{"formula": "titanium tantalum oxide (TiTaO4)", "sg": "Cmm2, orthorhombic", "case": "Ti-site Sn (Sn_Ti) (site 2 of 3), 1 in every 6 substituted", "xc": "HSE06", "remark": "doubtful: it includes the strain energy of another functional's geometry", "substitution energy [eV]": 6.0}
{"formula": "strontium tungsten oxide (SrWO4)", "sg": "C2/c, monoclinic", "case": "W-site Ga (Ga_W), 1 in every 4 substituted", "xc": "PBEsol", "remark": "doubtful: it relaxed to a cell whose proportions differ from the given one's by over 8%", "substitution energy [eV]": 9.2}